First-principles data

1. gas-phase dissociation TiCl2(NEtMe) → TiCl(NEtMe) + Cl: PBE0-D3(BJ)//ωB97X-D3(BJ) (remark: not checked against measurements) BDE at 0 K 4.81 eV